Calculated properties

| Crystal | Space group | Case | Theory | Remark | Result |
|---|---|---|---|---|---|
| tetragonal Al₄GaP₂As₃ | #119 | neutral As vacancy (site 2 of 2), 50-atom cell | DFT (LDA) | doubtful: the moment doesn't fit the electron count, so bands are partly filled on this k-mesh | net spin moment of the cell 0.851 μB; largest spin moment on one atom 0.037 μB |
| tetragonal Ga₆ScLa | #123 | Hg atom occupying a Ga lattice site (next to 8 Ga and 4 La), 1 in 24 | WC | - | density of states within about 0.4 eV of the Fermi level 0.462 states/eV per atom |
| orthorhombic ZnPtSc | #63 | neutral Zn vacancy, 36-atom cell | DFT (r2SCAN) | - | mean outward shift of the defect site's first shell of neighbours -0.026 Å; largest shift of a host atom 0.112 Å |
| 1T-PtTe₂ | - | Al atom occupying a Pt lattice site, 1 in 9 | DFT-PBEsol | doubtful: it relaxed to a cell whose proportions differ from the given one's by over 8% | density of states within about 0.4 eV of the Fermi level 0.376 states/eV per atom |
| Sc2RuPd | P4/mmm | (110) surface, 6.8 Å film | DFT (r2SCAN) | - | work function 4.07 eV |
| cubic BiTa₃K₄O₁₂ | #229 | neutral O vacancy (next to 1 Bi and 1 Ta), 40-atom cell, from the pure elements | SevenNet-0 (machine-learned potential) | - | defect formation energy 1.09 eV |
| rhombohedral CaPS₃ | #148 | sheet, 3 layers | rVV10 | - | ionization energy 6.89 eV |
| (100)-oriented tetragonal GaCu₇Si₂ surface | #139 | 5.9 Å film | hybrid DFT (HSE06) | doubtful: it includes the strain energy of another functional's geometry | surface energy 1.12 J/m2 |
| Mg2V2O7 | C2/m | - | HISS | doubtful | mean electron mass 2.04 m_e |
| (112̄0)-oriented rhombohedral PdMnS₂ surface | #166 | 4.7 Å film | DFT (r2SCAN) | - | net moment 0.94 μB/atom |
| monoclinic CuMgKSe₂ | #13 | - | DFT (r2SCAN) | - | bulk modulus 21 GPa |
| 6H-SiC | #186 | Mo atom occupying a Si lattice site (site 3 of 3), 1 in 24 | HISS | - | calculated gap between filled and empty levels 1.904 eV; net spin moment of the cell 2 μB; largest spin moment on one atom 1.207 μB |